Calculated properties

Formula  Symmetry  Functional  Calculated VBM–CBM gap [eV]  experimental value
Cs2CuInBr6  R-3m  HSE06  1.27  -
Ag2Ca9Cu7  #47  r2SCAN  0.00  -
BrLuS  #59  r2SCANh  3.92  -
Ca4CdSb4  #64  HSE06  0.12  -
Cl6TiZr2  #8  HSE06  1.33  -
As2CaGeMg4  #164  HSE06  1.14  -
Fe2Ti2O7  Cm  r2SCAN+U  2.43  Fe2Ti2O7 (phase not stated): optical gap 2.5 eV
LiFeCl4  Fdd2  r2SCAN+U  1.80  -
CaO2  #62  r2SCAN  3.59  -
AgAsS4Tl2  #121  DD-r2SCANH with spin-orbit coupling  1.73  -
CaNiSi2Y  #63  r2SCAN  0.00  -
Pd2SSe3  #4  HSE06  0.71  -
CsMg4P3  #166  HSEsol  1.75  -
CsAlH2  Cmcm  an optimally tuned hybrid with spin-orbit coupling  1.90  -
Se3Tl2Zr  #11  HSE06  0.84  -
LiPF6  R-3  an optimally tuned hybrid  15.02  -
AlBr7Pb2  #157  DD-RSH-CAM with spin-orbit coupling  4.35  -
BrNZr  #166  r2SCAN  1.80  -
Cl3Os2ReS4  #8  PBE  1.28  -
BaBi2Ca2  #164  r2SCANh  1.86  -
B19 CuNiTi2  #25  r2SCAN  0.00  -
O11Si2Ti4  #2  r2SCAN  0.00  -
AcLiS4Si  #144  HSEsol  3.61  -
BaSe4Ta2  #35  r2SCAN+rVV10  0.56  -